formula & space group & system & method & result \\
\hline
3C-SiC(111) C face with a mixed NC/P (2:1) termination at a strain of +2.5% & - & - & HSE06 & ionisation potential 10.3 eV; electron affinity 8.26 eV \\
SnF4 & I4/mmm & - & QSGW with the vertex & band gap by QSGW with the vertex 8.70 eV; least direct gap by QSGW with the vertex 8.88 eV \\
BaPtGa & P213 & - & r²SCAN+rVV10 & bulk modulus 61 GPa; shear modulus 12 GPa; Young's modulus 33 GPa \\
La3SbSe3 & No. 9 & start: r²SCAN & G0W0@r²SCAN & least direct gap by G0W0 from r2SCAN 1.55 eV; excess of the least direct gap over the band gap by G0W0 from r2SCAN 0.05 eV \\